Computed values

Compound	Symmetry	System	Functional	Remark	top zone-centre optical mode [cm⁻¹]
RbZn4As3	P4/mmm, tetragonal	under biaxial strain of +1% in the (001) plane	DFT (LDA)	without LO-TO splitting	229
PdSiS	Pca2_1, orthorhombic	-	PET-OMat-S (machine-learned potential)	without LO-TO splitting	429
La2LuScO6	P-6m2	-	SevenNet-0 (machine-learned potential)	without LO-TO splitting	645
Ga3PAs2	I-4m2, tetragonal	-	DFT (PBEsol)	without LO-TO splitting	347
CaAuBi	P4/nmm, tetragonal	-	DFT (PBEsol)	without LO-TO splitting	169
SrAg2SeTe	P3m1	-	rev-vdW-DF2	without LO-TO splitting	147
Pt2PdNi3	P2/m, monoclinic	-	MACE-MPA-0 (machine-learned potential)	without LO-TO splitting	236
MgCd6Te7	R3m, rhombohedral	-	PET-MAD-S 1.6+D3(BJ) (machine-learned potential)	without LO-TO splitting	280
Ba2CaRuO6	I4/m, tetragonal	-	MACE-MPA-0 (machine-learned potential)	not the ground state; without LO-TO splitting	702
Ba3FeSb2O6	P-3m1, trigonal	-	CHGNet 0.3.0 (machine-learned potential)	without LO-TO splitting	584
Co2Pd3	C2/m, monoclinic	-	DFT (PBEsol)	without LO-TO splitting	239
Be3HgS4	P-43m	-	SevenNet-0 (machine-learned potential)	without LO-TO splitting	515
HfTi2VO8	C222, orthorhombic	-	PET-OMat-S (machine-learned potential)	without LO-TO splitting	752
CoPtCu6	P-6m2, hexagonal	-	PET-OMat-S (machine-learned potential)	without LO-TO splitting	238
BaTa4C6	P4/mmm	-	SevenNet-0 (machine-learned potential)	without LO-TO splitting	583
Rb2NaNF6	Fm-3m	-	DFT (PBEsol)	without LO-TO splitting	478